Computed values

r2SCAN gives TiVAs2(01-11) (space group P-3m1) a work function of 4.66 eV.

r2SCAN gives the (20-21) surface of TaCoAs2 (space group P63/mmc) (no spin) a work function of 5.11 eV.

r2SCAN predicts that Mn2IrAl(111) (space group P4/mmm) has a work function of 4.29 eV.

r2SCAN predicts that CuS2(100) (space group C2/m) has a work function of 5.30 eV.

r2SCAN predicts that LaV3Sb4(010) (space group Cm) has a work function of 2.77 eV.

r2SCAN gives the (100) surface of Cr2FeP3 (space group P21/c) a work function of 4.93 eV.

r2SCAN+rVV10 gives CaMgAg2Bi2(101) (space group P21/m) a work function of 3.66 eV.

r2SCAN predicts that the (101) surface of L10 NiPt (space group P4/mmm) has a work function of 4.99 eV.

r2SCAN predicts that V2(CN2)N2(20-1) (space group C2/m) has a work function of 4.86 eV.

r2SCAN predicts that Ti4SiN3(10-10) (space group P63/mmc) has a work function of 3.22 eV.

r2SCAN predicts that Nb2Fe(105) (space group I4/mmm) has a work function of 4.16 eV.

r2SCAN gives ZrMn2Ir3(20-21) (space group P-3m1) a work function of 4.60 eV.

r2SCAN gives the (01-12) surface of HfN (space group R-3m) a work function of 3.41 eV. Measurements on HfN (Fm-3m) find a work function of 3.7 eV.

r2SCAN predicts that TcN(110) (space group Pm-3m) has a work function of 4.27 eV.

r2SCAN predicts that the (112) surface of TaMn2B4 (space group Immm) has a work function of 4.65 eV.

r2SCAN predicts that Zr4IrSi4(112) (space group C2/m) has a work function of 4.23 eV.

r2SCAN gives ordered Sn0.8Ge0.2(017) (space group Imma) a work function of 4.41 eV.

r2SCAN gives the (0001) surface of Ni12AlO26 (space group R-3) a work function of 8.68 eV.

r2SCAN gives Eu2LuS3(10-12) (space group P-3m1) a work function of 2.07 eV.

r2SCAN+rVV10 predicts that NbMn2(105) (space group I4/mmm) has a work function of 4.19 eV.

r2SCAN gives Heusler TiMnCo2(331) (space group Fm-3m) a work function of 4.14 eV.

r2SCAN gives the (112) surface of Y2Fe3RhGe4 (space group Ibam) a work function of 4.07 eV.

r2SCAN predicts that Ti2CrMn(110) (space group Fm-3m) has a work function of 4.40 eV.

r2SCAN predicts that V8WGe(10-2) (space group P2/m) has a work function of 4.19 eV.